Calculated properties

With r²SCAN, we obtain for RhNaGeO$_4$ (space group Pnma) a heat of formation of -1.55 eV atom⁻¹.

With r²SCAN, we obtain for Ni$_2$CoCa (space group R$\bar{3}$m) a heat of formation of -0.02 eV atom⁻¹.